We ran perturbation theory for phonon-assisted absorption (PBEsol, moved to r2SCAN's band edges) on SrPb(BO3)2 (R-3) and found that its phonon-assisted α(ħω = E_g + 0.2 eV, T = 300 K) is 1360.2 per cm and its phonon-assisted α(ħω = E_g + 0.2 eV, T = 10 K) is 756.8 per cm.